DFT results

barium strontium silver oxide BaSr2Ag3O6 (#12) by BEEF-vdW → formation enthalpy -1.55 eV atom⁻¹
intermetallic IrPd2Sn4 (#166) by PBEsol → compression modulus 117 GPa
intermetallic Pd4Ag (#166), neutral point defect Va_Pd (next to 3 Ag and 9 Pd), supercell of 35 atoms by r2SCAN → density of states within about 0.4 eV of the Fermi energy 1.339 states/eV per atom
intermetallic Ti3Ir2In3(10-10) slab (#189), slab thickness = 19.0 Å by HSE06 (remark: doubtful: it includes the strain energy of another functional's geometry) → surface energy 1.99 J/m^2
Ca4LaB3O10 (#8) by r²SCAN+D3(BJ)-ATM → computed width of the largest electronic gap close to E_F 4.997 eV, computed energy separation between the highest filled and lowest empty states 4.997 eV
Co3Cu (P4/mmm), (110) surface, 5.2 Å film by PBEsol → WF 4.81 eV
cesium lead iodide CsPbI3 (#63), neutral point defect Va_Pb, 30-atom supercell, elemental reference states by HSE06 (remark: doubtful: it includes the strain energy of another functional's geometry) → energy of formation 4.05 eV
intermetallic W3Mo2(0001) slab (#166), slab thickness = 13.6 Å by PET-MAD-S 1.6 (machine-learned potential) → surface energy 3.71 J/m^2
LaScAgGa (F-43m) by r2SCAN → formation enthalpy -0.42 eV atom⁻¹
indium gallium aluminum phosphide In2Ga5AlP8 (#156), neutral point defect Li_i, 48-atom supercell, elemental reference states by r2SCAN → energy of formation 0.56 eV
intermetallic Sr2MgAu(1 1 0) slab (#123), slab thickness = 10.8 Å by LDA → computed energy gap 0.00 eV
intermetallic Ni3AuInBi(11-20) slab (#156), slab thickness = 8.8 Å by HSE06 (remark: doubtful: it includes the strain energy of another functional's geometry) → surface energy 0.92 J/m^2
intermetallic Mg3Zn8Ga (#8), neutral point defect Va_Zn (site 2 of 4), 36-atom supercell, elemental reference states by r2SCAN → energy of formation 0.40 eV
magnesium platinum zinc germanide MgPt4Zn2Ge (#123), point defect Ni_Zn (next to 4 Ge and 8 Pt), 25% Ni substitution by r2SCAN → length of lattice vector a 4.023 Å, unit-cell edge length c 7.195 Å, mean distance between the dopant and its 12 nearest neighbours 2.708 Å, ΔV_atom/V_atom -1.237 %
tantalum silicide Ta3Si2 (#127), neutral point defect Ta_Si, silicon-rich, 30 atoms/cell by PBEsol → energy of formation 4.70 eV
intermetallic BaMgZn2Al2 (#164), point defect In_Zn, sublattice concentration 1/8 by r2SCAN → length of lattice vector a 4.502 Å, unit-cell edge length c 7.962 Å, mean distance between the dopant and its 3 nearest neighbours 2.725 Å, ΔV_atom/V_atom 1.969 %
molybdenum oxide MoO2 (#225) by PBEsol → net magnetic moment μ 0.67 μ_B/atom
intermetallic GdPdBi (#216) by r²SCAN-L → maximum spin magnetic moment on a single atom 6.770 μ_B
niobium chromium silicide Nb2Cr3Si (#166), neutral point defect Cr_Nb, 24-atom supercell, elemental reference states by PBEsol → energy of formation 1.36 eV
intermetallic TiAgIn(11-20) slab (#194), slab thickness = 7.0 Å by r2SCAN → density of states within about 0.2 eV of the Fermi energy 0.994 states/eV per atom
intermetallic CaCuAl (#62) by PBEsol → density of states within about 0.4 eV of the Fermi energy 0.430 states/eV per atom, isotropic shear modulus μ (Hill approximation) 32.29 GPa, Young's modulus (Voigt–Reuss–Hill average) 82.69 GPa, Poisson's ratio from the Hill-averaged bulk and shear moduli 0.281, isotropic aggregate V_P 5.310 km/s, polycrystalline transverse sound velocity 2.933 km/s
intermetallic Pd4NiAl5(1 1 0) slab (#123), slab thickness = 4.2 Å by r2SCAN → density of states within about 0.2 eV of the Fermi energy 0.507 states/eV per atom
AgC4N3 (#46) by HSE06+D3 → cell volume per atom 16.1 Å3/atom
intermetallic Hf8Sn(1 0 1) slab (#139), slab thickness = 7.8 Å by r²SCAN+SOC → computed energy gap 0.00 eV
rubidium copper chloride RbCuCl3 (#140), (1 0 0) surface plane, slab thickness = 7.0 Å by BEEF-vdW (remark: doubtful: the k-mesh, or the interpolation on it, may be too coarse) → density of states within about 0.2 eV of the Fermi energy 0.068 states/eV per atom
CrPS3Te (C2/m), sheet, 2 layers by HSE06 → computed energy gap 1.59 eV
intermetallic FePd2Ni5 (#139) by MACE-MPA-0 (machine-learned potential) → isotropic shear modulus μ (Hill approximation) 85.66 GPa, Young's modulus (Voigt–Reuss–Hill average) 224.2 GPa, C11 282.1 GPa, C12 146.2 GPa, C13 164.9 GPa, C33 244.2 GPa
platinum tantalum niobium telluride PtTaNbTe6 (#8) by PET-OMat-S (machine-learned potential) (remark: doubtful: it includes the strain energy of another functional's geometry) → energy of mixing ΔE_mix (reference states: PtNb2Te6 and PtTa2Te6, both in space group C2/m) 0.793 meV atom⁻¹
cesium strontium niobium oxide CsSr2Nb3O10 (#123), neutral point defect Va_O (5-fold site), 32-atom supercell, elemental reference states by r²SCAN+D3(BJ) → energy of formation 5.70 eV
palladium platinum silicide Pd4Pt4Si (#8) by r2SCAN (remark: doubtful: the cell and its end members may not have kept one structure) → energy of mixing ΔE_mix (reference states: Pd8Si and Pt8Si, both in space group I4/mmm) -19.13 meV atom⁻¹
Hf2AsP (R3m), (11-20) surface, 9.1 Å film by HSE06 → WF 4.01 eV
intermetallic Pd3Al(1 0 1) slab (#140), slab thickness = 6.7 Å by r2SCAN → surface energy 1.54 J/m^2